## BrHK2O(100) slab [No. 11], 6.3 Å film
HSE06 results
electron affinity: 0.89 eV